Calculated properties

Task: estimate the r²SCAN result for orthorhombic Al<sub>3</sub>Co<sub>3</sub>Ru<sub>3</sub>ZrHf<sub>2</sub> (space group Imm2).
Answer: bulk modulus K 200 GPa

Q: What does r²SCAN give for monoclinic Mg<sub>4</sub>Te<sub>3</sub>S (space group Cm)?
A: The bulk modulus K is 41 GPa.

Task: estimate the SevenNet-l3i5 (machine-learned potential) result for Y6AsBi5 (space group C2/m).
Answer: bulk modulus K 54 GPa

Q: What does r²SCAN give for orthorhombic NiCo<sub>3</sub>Pd<sub>2</sub>Ir<sub>2</sub>Si<sub>4</sub> (space group Fmm2)?
A: The bulk modulus K is 235 GPa.